Calculated properties

crystal, symmetry, system, method, result
GaAgFr2F6, "Fm-3m, no. 225", -0.75% biaxial strain parallel to (111), HSE03, calculated band gap 4.55 eV
GaCu2Mg, "P4/mmm, no. 123", -, SOGGA, formation energy -0.11 eV per atom